Computed values

GGA-PBEsol predicts that monoclinic Ba$_2$SrTi$_3$O$_9$ (No. 6) has an electron band mass of 0.66 m0. LDA predicts that orthorhombic La$_2$YScO$_6$ (No. 38) has an electron band mass of 0.98 m0. r2SCAN+D4 gives CsCdSb (P4/nmm) a compression modulus of 21 GPa. GGA-PBEsol gives tetragonal PbTiO3 (P4mm) (+2% biaxial strain in the (001) plane, other dimensions held) a calculated bandgap energy of 1.71 eV. GGA-PBEsol gives rhombohedral SrAl$_2$HfO$_6$ (No. 155) (P = 16 GPa) an electron band mass of 0.79 m0. GGA-PBEsol predicts that monoclinic ordered Sc$_{0.6}$Al$_{0.4}$N (No. 12) (uniaxial strain ε = +1.5% along [100]) has a lattice constant a of 10.22 Å, a b of 3.042 Å, a unit-cell edge length c of 7.496 Å, a calculated density of 4.223 g/cm^3, a mean nearest-neighbor separation of 2.117 Å and a minimum first-shell distance around Al of 2.081 Å. vdW-DF2 gives trigonal Mo3ReS4Se4 (P3m1, #156) ((0001)-plane biaxial strain: -1.5%) a net magnetization of 0.03 μ_B/atom. PBE+D3(BJ) predicts that monoclinic SnPtSe$_4$ (No. 12) (+2.4% equibiaxial strain in (100), other strain components zero) has a mean density of states in a window of roughly ±0.2 eV centred on E$_F$ of 0.131 states/eV per atom, a strain energy per atom of 13.32 meV atom⁻¹ and an average in-plane stress (σ$_{xx}$ + σ$_{yy}$)/2 (tensile > 0) of 3.691 GPa.